First-principles data

Within TASK on r²SCAN geometries, P-doped Ge (Fd-3m, 6.8×10²⁰ cm⁻³, 1.56 at.% substitutional P) (neutral dopants on a regular lattice, r2SCAN cell of the dopant-free crystal, SOC off, L valley used for the CBM) (remark: the same calculation in HSE06 missed its lab check; the band edge that is followed isn't the host's outermost in this method) is found to have a calculated doping-induced band gap change between the host-like band edges of -0.034 eV.
N-doped Si (Fd-3m, 9.2×10²⁰ cm⁻³, 1.85 at.% substitutional N) (periodically repeated neutral impurity with 3m point symmetry, at the pure host's r2SCAN lattice constants, SOC not included) was studied in TASK on r²SCAN geometries (remark: not checked against measurements; another form is close in energy, and other methods may prefer it; other states lie between the host-like edges), where its calculated doping-induced band gap change between the host-like band edges equals 0.042 eV.
P-substituted 2H-MoS2 (P63/mmc, 2.08% of S replaced, N_P = 7.7×10²⁰ cm⁻³) (layered bulk, neutral dopants in a periodic supercell, undoped r2SCAN+rVV10 lattice parameters, without SOC) was studied in TASK on r²SCAN+rVV10 geometries (remark: the same calculation in HSE06 missed its lab check; the band edge that is followed isn't the host's outermost in this method), where its calculated doping-induced band gap change between the host-like band edges equals -0.089 eV.
C-doped Ge (Fd-3m, 2.0×10²⁰ cm⁻³, 0.463 at.% substitutional C) (neutral dopants on a regular lattice, r2SCAN cell of the dopant-free crystal, SOC off, L valley used for the CBM) was studied in TASK on r²SCAN geometries (remark: the same calculation in HSE06 missed its lab check; other states lie between the host-like edges; the band edge that is followed isn't the host's outermost in this method), where its calculated doping-induced band gap change between the host-like band edges equals -0.033 eV.
Te-doped Si (Fd-3m, 3.9×10²⁰ cm⁻³, 0.781 at.% substitutional Te) (neutral dopants in a periodic supercell, undoped r2SCAN lattice parameters, without SOC) was studied in HSE06 on r²SCAN geometries (remark: this method missed its lab check), where its calculated doping-induced band gap change between the host-like band edges equals -0.102 eV.
Ge (Fd-3m) substitutionally doped with 1.4×10²¹ cm⁻³ Tl (3.12 at.%) (neutral dopants on a regular lattice, r2SCAN cell of the dopant-free crystal, SOC off, L valley used for the CBM) was studied in TASK on r²SCAN geometries (remark: the same calculation in HSE06 missed its lab check; the band edge that is followed isn't the host's outermost in this method), where its calculated doping-induced band gap change between the host-like band edges equals -0.191 eV.
4H-SiC (P63mc) doped with 7.6×10²⁰ cm⁻³ B (1.56% of the Si sublattice) (ordered array of neutral impurities on hexagonal (h) sites, 4 nearest-neighbor C, pure host's r2SCAN lattice, local symmetry 3m, spin-orbit coupling neglected) was studied in TASK on r²SCAN geometries (remark: the same calculation in HSE06 missed its lab check; another form is close in energy, and other methods may prefer it), where its calculated doping-induced band gap change between the host-like band edges equals -0.041 eV.
Within TASK on r²SCAN geometries, Sb-doped 3C-SiC (F-43m) with 3.12% of the C sites substituted (1.5×10²¹ cm⁻³) (neutral dopants in a periodic supercell, undoped r2SCAN lattice parameters, without SOC) (remark: the same calculation in HSE06 missed its lab check) is found to have a calculated doping-induced band gap change between the host-like band edges of -0.595 eV.
Mg-doped GaAs (F-43m, 8.1×10²⁰ cm⁻³, 3.7% of Ga sites substituted) (neutral dopants in a periodic supercell, undoped r2SCAN lattice parameters, without SOC) was studied in DFT (r2SCAN) (remark: the same calculation in HSE06 missed its lab check), where its calculated doping-induced band gap change between the host-like band edges equals 0.003 eV.
Within LAK on r²SCAN geometries, InP (F-43m) with Sn on 6.25% of the In sites (1.2×10²¹ cm⁻³) (periodic array of neutral dopants, at the undoped r2SCAN+rVV10 lattice, no spin-orbit coupling) (remark: the same calculation in HSE06 missed its lab check; its carriers are neither clearly free nor bound) is found to have a calculated doping-induced band gap change between the host-like band edges of -0.145 eV.
Within TASK on r²SCAN geometries, the R3m phase of InGaZnO4 with niobium impurities occupying 6.25% of the gallium lattice sites (7.7×10²⁰ per cm³) (periodically doped crystal, Ga and Zn segregated by layer, neutral dopants in a Cs configuration, cell held at the pristine r2SCAN size and shape, no spin-orbit interaction) (remark: the same calculation in HSE06 missed its lab check; another form is close in energy, and other methods may prefer it) is found to have a calculated doping-induced band gap change between the host-like band edges of 0.033 eV.
InAs (F-43m) with C on 3.12% of the As sites (5.6×10²⁰ cm⁻³) (periodic array of neutral dopants, at the undoped r2SCAN+rVV10 lattice, no spin-orbit coupling) was studied in HSE06 on r²SCAN geometries (remark: this method missed its lab check), where its calculated doping-induced band gap change between the host-like band edges equals -0.104 eV.